Simulation summary

| formula | space group | system | functional | remark | result |
|---|---|---|---|---|---|
| a-InGaZnO4 obtained at a quenching rate of 270 K ps⁻¹ | - | O atom (bonded to 2 In and 1 Ga at 1.92 to 2.19 Å), pristine, quenched model 1 | DFT (r2SCAN) | such values missed their lab check; a learned potential made the glass | ¹⁷O quadrupolar coupling constant C_Q 2.71 MHz; asymmetry parameter η of the electric field gradient tensor 0.54 |
| NbCl5 adsorbed on the amorphous Al2O3 surface carrying 7.2 OH per square nanometre | - | 0.90 intact molecules per nm² | HSE06-D3//r²SCAN+rVV10 | not checked against measurements; one small patch, and a learned potential made the glass; the surface is metastable, as it has a lower form | adsorbate binding energy Eb (more negative = stronger binding) -2.09 eV |
| interstitial O in amorphous Ga-Zn oxide (Ga:Zn = 1:1) | - | at a site where it rests at charge 0 as a peroxide ion, with O bonded to Ga at 1.94 Å, Zn at 2.05 Å, Zn at 2.06 Å, and O bonded to Zn at 1.95 Å, Zn at 2.33 Å, Zn at 2.41 Å | HSE06 (relaxed in HSE06) | a learned potential made the glass; not checked against measurements, and a related check on crystals missed; one site in one model | transition level ε(-/0) measured down from the CBM 1.09 eV; transition level ε(2-/-) measured down from the CBM 1.55 eV; transition level ε(2-/0) measured from the VBM 1.28 eV; transition level ε(-/0) measured from the VBM 1.51 eV; transition level ε(2-/-) measured from the VBM 1.05 eV |
| non-crystalline In–Ga–Zn oxide with [In]:[Ga]:[Zn] = 3:1:1 | - | In atom (bonded to 6 O; 3.75 Å from the defect) at an O vacancy holding one H (charge +1; as H on metal; the missing O was bonded to 2 In and 1 Ga; nearest metals Ga at 1.6 Å, In at 2.2 Å, In at 2.6 Å, In at 3.2 Å and In at 3.6 Å) | HSE06 on r²SCAN geometries | such values missed their lab check, which had only other elements; a learned potential made the glass | C_Q (e²qQ/h) of ¹¹⁵In -196 MHz |
| 2H-WSe2 (P63/mmc) with a substitutional Nb_W density of 6.7×10²⁰ cm⁻³ (4.17% of the W sublattice) | - | bulk layered material, ordered neutral dopants, lattice constants fixed at pristine r2SCAN+rVV10 values, SOC neglected | LAK on r²SCAN+rVV10 geometries | the same calculation in HSE06 missed its lab check; the sampled k-points may miss some valleys | optical effective mass of holes m*_opt 0.862 m_0; unscreened plasma frequency 1.04 eV |
| gaseous Au(CO)⁻ | - | anion of: carbonylgold | ωB97M-V//ωB97X-D3(BJ) | - | spin multiplicity of the ground state 1 |
| thermal ALD of Ru on Ru(0001) from Ru(acac)3, then CH3CH2I, then H2 | - | doses: 10 Pa for 2 s then 100 Pa for 10 s then 100 Pa for 10 s, with 5 s purges, acac: acetylacetonate | a mean-field microkinetic model on r²SCAN+rVV10//rev-vdW-DF2 (worse than guessing on published processes) | this model missed its lab check; the model has no sink for the precursor's carbon, so any that stays limits growth | minimum temperature of the ALD window, scanned from 50 to 400 °C 300 °C |
| gas-phase reaction Si(CH3)3(OH) → C2H6 + Si(CH3)(OH) | - | - | ωB97M(2)//PBE0-D3(BJ) | not checked against measurements | enthalpy of reaction at 298 K 229.0 kJ mol⁻¹ |
| aqueous cleavage of the Si-Si bond of SiH2(OH)-SiH2PH2 (a cluster model of phosphorus-doped silicon) by F⁻ | - | 1 M etchant, 3 more waters treated explicitly, associative channel | ωB97M-V/SMD//B3LYP-D4 | this method missed its lab check | product complex (PC) electronic energy relative to infinitely separated reactants -123.7 kJ mol⁻¹ |
| Mo(110), with half a layer of O in threefold hollows (2×1) | - | S atom (bonded to 3 O and C) of intact adsorbed MeSO3H, coverage 0.89 per nm² | RPBE ΔSCF on r²SCAN+rVV10 geometries | not checked against measurements; at best metastable, as a reacted form is lower | core-level S 2p3/2 binding-energy shift (relative to S bonded to 3 O and C in gaseous MeSO3H, after adding the adsorbate-free surface's work function) -1.25 eV |
| an isolated pair of neutral Mg and Au atoms | - | lowest electronic state found, relative to the separate atoms | scalar-relativistic LDA | not checked against measurements | interaction energy at a separation of 2 Å -1.175 eV; interaction energy at a separation of 2.2 Å -2.078 eV |
| amorphous HfO2 with 6.7 OH/nm² | - | MoO2Cl2 adsorbed on a full inhibitor layer of aniline (bound by aniline + OH* → C6H6N* + H2O; 4.2 per nm²), less one molecule per cell,, simulation cell cross-section 1.19 nm² | transition-state theory on rev-vdW-DF2//r²SCAN+rVV10 | not checked against measurements; one patch of a glass that a learned potential made; the adsorbed precursor has a lower state, perhaps behind a barrier; with estimated vibrations | Arrhenius activation energy for molecular desorption (400 °C) 0.86 eV; log10 of the first-order rate constant for molecular desorption in s⁻¹ at 250 °C 10.0; log10 of the first-order rate constant for molecular desorption in s⁻¹ at 400 °C 11.9; log10 of the first-order rate constant for molecular desorption in s⁻¹ at 550 °C 13.0 |
| an O vacancy near the interface of HfO2/SiO2 on Si(001) | - | 1.3 Å into the amorphous SiO2 from interface 4, the lower (001) face of Si against SiO2, at a site bonded to 2 Si | hybrid DFT (HSE06) | one site in one model; shallow levels aren't counted | Fermi-level-independent charge state within the band gap of Si 0.00 e |
| (Y, V) co-doped rutile TiO2 with 1 Y and 1 V on Ti sites in 8 formula units | - | most stable ordering identified (Cm), optimized at zero stress, undistorted rutile axes labeled so that a ≤ b | DFT (LDA) | not checked against measurements; functionals give different forms of the rutile cell | lattice constant a 4.644 Å; b-axis lattice constant 4.644 Å; lattice parameter c 2.992 Å; formula unit volume Vfu 32.21 Å^3; maximum deviation from 90° of the angles between lattice vectors 3.3 degrees |
| polar orthorhombic (Pca21) ZrO2 | - | (101) film at +1% biaxial strain | r²SCAN+rVV10 | not checked against measurements | mean strain-clamped static permittivity, electronic plus ionic 26.1; low-frequency dielectric constant along the growth direction at constant strain 24.4; ε∞ (mean) 5.06; static k value along the long a-axis at fixed strain 21.8; low-frequency dielectric constant along [010], clamped cell 28.8; ε33^S (static, polar axis c) 27.7 |
| fluorinated bixbyite In2O3(111), F areal density 3.4 × 10¹⁴ cm⁻² | - | ligand transfer F* + SiHCl(CH3)2 → H* + SiFCl(CH3)2, which hands H to a top In atom (originally bonded to 3 O and 3 F), 1.78 nm^2 surface supercell | r²SCAN+rVV10 | - | ZPE(TS) − ZPE(adsorbed state) -0.03 eV; zero-point contribution to the energy of the transition state above the separated reactants 0.01 eV; ZPE correction to the adsorption energy before reaction 0.03 eV; ZPE correction to the reaction energy (separated reactants → separated products) -0.05 eV |
| Mg_Ga defect near the interface between amorphous Al2O3 and the amorphous InGaZnO4 beneath it | - | 2.3 Å into the a-InGaZnO4 from interface 1 | DFT (r2SCAN) | one site in one model; a metastable level in HSE06; the glass itself may hold the carrier; the same calculation in HSE06 missed its lab check | trap energy ET − EV for the 0/-1 transition, with respect to the a-InGaZnO4 valence band 0.28 eV |
| amorphous LuSi | - | melt-quenched | r²SCAN on PBEsol geometries | a learned potential made the glass | estimated proportion of the projected density of states (PDOS) at EF due to Lu 85 %; estimated proportion of the projected density of states (PDOS) at EF due to Si 15 % |
| amorphous Si3N4 with 4.3 NH2 and 4.3 NH per nm² | - | MoO2Cl2 adsorbed on a full inhibitor layer of benzotriazole (bound by benzotriazole + NH2* → C6H4N3* + NH3; 3.4 per nm²), 1.16 nm² cell | r²SCAN+rVV10 | not checked against measurements; one patch of a glass that a learned potential made; the slab has a lower form | energy change on adsorption of the intact molecule (negative if bound) -0.81 eV |
| aqueous [Ge(C6H4O7)(OH)2(H2O)]²⁻ | - | octahedral, singlet, ligand bound by 1 alcohol O and 2 carboxyl O; ligand, in any protonation state: citrate | B3LYP-D4/C-PCM with 12 explicit outer waters | - | mean bond length from Ge to the ligand's alcohol O 1.850 Å; mean coordination bond length ⟨Ge–O(carboxyl)⟩ 1.975 Å; ⟨r(Ge–OOH)⟩ 1.829 Å; average Ge–OH₂ bond length 2.051 Å; number of H-bonds donated by the solute to the outer waters 2; number of solute–outer water hydrogen bonds with the solute as acceptor 9 |
| gaseous POF2 | - | name: difluorooxophosphorus | B2GP-PLYP-D3(BJ)//ωB97X-D3(BJ) | not checked against measurements | vertical ionisation energy (VIE) 11.40 eV; ionization energy (adiabatic) 10.03 eV; vertical electron affinity EA_v 2.37 eV; adiabatic electron affinity EA_ad 3.22 eV; vertical electron detachment energy of the anion 3.99 eV |
| aqueous reaction H3PO4 + Al(OH)2(OAlF2(H2O))(H2O) → P(O)(OH)2(OAlF2(H2O)) + Al(OH)3(H2O) | - | 1 mol dm⁻³ in pure water, undissociated forms, no explicit solvent | DLPNO-CCSD(T)/CBS//B3LYP-D4 plus ωB97M-V/SMD solvation | checked against only a few measurements | ΔG of reaction (25 °C) 1.3 kJ mol⁻¹ |
| α-quartz SiO2 | P3221 | interstitial Au, net spin 1 μB at charge +2 and 0 μB at charge +1 | DFT (r2SCAN) | one charge would lose its carrier to a band | configuration coordinate displacement ΔQ for the +2/+1 transition 2.82 amu^½ Å; ΔR_max between charge states +2 and +1 0.28 Å |
| Dy2O3 (dysprosia) | Ia-3, no. 206 | tin atom occupying a dysprosium lattice site, site 8a, first coordination shell 6 × O, average site–O distance 2.28 Å | DFT (r2SCAN) | - | nearest-neighbour distance dNN of Sn (neighbour: O), charge +1 2.12 Å; Sn dopant offset from the lattice site at q = +1 0.00 Å |